Nb$_3$Te$_4$ (P6$_3$/m, hexagonal), (0001) in-plane biaxial strain of +1.5%, no out-of-plane cell relaxation | SevenNet-l3i5 (machine-learned potential) | E$_{strain}$: 3.731 meV per atom | average in-plane stress (tensile positive): 1.446 GPa
Al$_2$PCl (Pmn2$_1$, orthorhombic) | MACE-MPA-0 (machine-learned potential) | bulk modulus: 21 GPa